Computed values

formula; case; functional; remark; result
hydroxylated anatase TiO2(001), with 4.7 terminal OH per nm²; reaction O-H* + AlMe3 → O-AlMe2* + CH4 (first ligand exchange), 1.28 nm² cell; r2SCAN+rVV10; "this method missed its lab check on barriers; other bonds change too"; reverse barrier from the adsorbed products 1.29 eV
otherwise clean Si(001)-2×1; "reaction SH* → S* + H* (decomposition of an adsorbed fragment; the group's H moves to a surface Si atom that is two bonds from its site, and its S atom bonds to a surface Si atom that is two bonds from its site) at the two atoms of one dimer (Si-SH and Si-H), 2.36 nm² cell"; RPBE//r2SCAN+rVV10; "r2SCAN+rVV10 missed its lab check on barriers; a spin crossing wasn't calculated; its electronic state is in doubt"; Ea,rev 0.79 eV
clean IrO2(110) surface; etch step CF4(g) → CF3 (on 1 Ir and 1 O) + F (on 1 Ir) (CF4 breaking its C-F bond), 1.20 nm² cell; RPBE//r2SCAN+rVV10; "not checked against measurements; a structure isn't fully relaxed; its electronic state is in doubt"; reverse reaction barrier 2.67 eV
regular gallium-oxygen bond near the interface of amorphous Al2O3 on amorphous InGaZn4O7; 0.3 Å into the amorphous InGaZn4O7 from interface 1, total charge 0, reaction: Ga-O + H2 → Ga-H + H-O; r²SCAN; "one path at one site in one model; an end point may not be fully relaxed; the products have a lower arrangement; not checked against measurements"; "Ea,rev 0.29 eV; reaction energy 0.69 eV"